Simulation summary

[ωB97M-V//ωB97X-D3(BJ)] gas-phase protolysis Ru(EtCp)(dmpd) + HI → Ru(EtCp)I + Hdmpd, Hdmpd: 2,4-dimethyl-1,3-pentadiene, dmpd: 2,4-dimethylpentadienyl (remark: this method missed its lab check on transition metals' reaction enthalpies): ΔHr(T = 298 K) = 88.3 kJ/mol, molar Gibbs energy change on reaction at 100 °C and a pressure of 1 bar = 53.1 kJ/mol, molar Gibbs energy change on reaction at 200 °C and a pressure of 1 bar = 44.4 kJ/mol, molar Gibbs energy change on reaction at 300 °C and a pressure of 1 bar = 36.0 kJ/mol, molar Gibbs energy change on reaction at 400 °C and a pressure of 1 bar = 27.9 kJ/mol
[RPBE//PBE0-D3(BJ)] the gas-phase reaction NbBr4 → NbBr3 + Br (remark: not checked against measurements): ΔHr(T = 298 K) = 325.1 kJ/mol
[PBE0-D3(BJ)] the gas-phase reaction SiI3CH2CHCH2 → SiI2CH2CHCH2 + I (remark: not checked against measurements): ΔHr(T = 298 K) = 285.8 kJ/mol, reaction entropy change, ΔSr, at 298 K and 1 bar = 141 J/(mol K)
[PW6B95-D3(BJ)//ωB97X-D3(BJ)] gas-phase reaction Si(CH3)3(NHSi(CH3)3) + Si(OH)2(OSiH3)2 → Si(CH3)3(OSi(OH)(OSiH3)2) + Si(CH3)3(NH2), second reactant: a molecular model of a geminal silanol; surface modeled: silica (remark: not checked against measurements): ΔHr(T = 298 K) = -60.2 kJ/mol
[PBE0-D3(BJ)//ωB97X-D3(BJ)] gas-phase reaction Si(OCH3)3(CH2CH2CH3) + cyclo[OSiH2OSiH2] → Si(OCH3)2(CH2CH2CH3)(OSiH2OSiH2OCH3), second reactant: a molecular model of a siloxane ring of two Si; surface modeled: silica (remark: not checked against measurements): ΔHr(T = 298 K) = -159.5 kJ/mol
[r²SCAN+rVV10//PBE0-D3(BJ)] the gas-phase reaction Al(CH3CH(CH2)CH3)F2 → Al(CH3)F2 + CH3CHCH2 (remark: the same calculation in ωB97M-V missed its lab check): ΔHr(T = 298 K) = 82.1 kJ/mol
[PBE0-D3(BJ)//ωB97X-D3(BJ)] gas-phase formation of SiCl3OCHO and H2 from SiHCl3 and HCOOH by protonolysis: ΔHr(T = 298 K) = -64.3 kJ/mol
[ωB97M(2)//PBE0-D3(BJ)] gas-phase reaction TiCl3(NEtMe) → TiHCl3 + MeN=CHMe (remark: not checked against measurements): 298 K reaction enthalpy = 228.2 kJ/mol